DFT results

Calculations on rhombohedral GaZnAsS in R3m with DD-RSH-CAM with spin-orbit coupling yield a theoretical DD-RSH-CAM minimum direct gap minus fundamental gap of 0.00 eV. Calculations on γ-selenious anhydride in Pmc2₁ with DD-RSH-CAM with spin-orbit coupling yield a theoretical DD-RSH-CAM minimum direct gap minus fundamental gap of 0.11 eV. With DD-RSH-CAM with spin-orbit coupling, we obtain for TlNbO2F2 in Cc a theoretical DD-RSH-CAM minimum direct gap minus fundamental gap of 0.03 eV. Calculations on monoclinic Ti₂Al₂GeO₉ in C2/c with DD-RSH-CAM with spin-orbit coupling yield a theoretical DD-RSH-CAM minimum direct gap minus fundamental gap of 0.18 eV. Calculations on double perovskite barium magnesium tungstate with DD-RSH-CAM with spin-orbit coupling yield a theoretical DD-RSH-CAM minimum direct gap minus fundamental gap of 0.06 eV. Calculations on triclinic Zr₁₃Mg₄O₃₀ in P1̄ with DD-RSH-CAM with spin-orbit coupling yield a theoretical DD-RSH-CAM minimum direct gap minus fundamental gap of 0.05 eV. Calculations on dreyerite (bismuth vanadium tetraoxide) with DD-RSH-CAM with spin-orbit coupling yield a theoretical DD-RSH-CAM minimum direct gap minus fundamental gap of 0.00 eV. Calculations on tetragonal GaCsTe₂ in I4/mcm with DD-RSH-CAM with spin-orbit coupling yield a theoretical DD-RSH-CAM minimum direct gap minus fundamental gap of 0.77 eV. Calculations on pyrargyrite (silver orthothioantimonite) with DD-RSH-CAM with spin-orbit coupling yield a theoretical DD-RSH-CAM minimum direct gap minus fundamental gap of 0.59 eV. With DD-RSH-CAM with spin-orbit coupling, we obtain for monoclinic ZnMgLi₅As₃ in Cm a theoretical DD-RSH-CAM minimum direct gap minus fundamental gap of 0.24 eV. Calculations on orthorhombic zinc germanium dinitride in Pna2₁ with DD-RSH-CAM with spin-orbit coupling yield a theoretical DD-RSH-CAM minimum direct gap minus fundamental gap of 0.00 eV. Calculations on BaSrY2Al2Ti2O12 in Cm with DD-RSH-CAM with spin-orbit coupling yield a theoretical DD-RSH-CAM minimum direct gap minus fundamental gap of 0.00 eV. Calculations on BeGa4S7 in C2 with DD-RSH-CAM with spin-orbit coupling yield a theoretical DD-RSH-CAM minimum direct gap minus fundamental gap of 0.00 eV. Calculations on monoclinic HgBi₂O₄ in C2/m with DD-RSH-CAM with spin-orbit coupling yield a theoretical DD-RSH-CAM minimum direct gap minus fundamental gap of 0.29 eV. With DD-RSH-CAM with spin-orbit coupling, we obtain for tetragonal AlGa₂InSb₄ in P4̄2m a theoretical DD-RSH-CAM minimum direct gap minus fundamental gap of 0.00 eV. Calculations on MgGa2O4 in P4122 with DD-RSH-CAM with spin-orbit coupling yield a theoretical DD-RSH-CAM minimum direct gap minus fundamental gap of 0.12 eV.